Computed values

With r²SCAN+U, we obtain for MnCr2O6 (space group P21) a formation enthalpy of -1.97 eV/atom.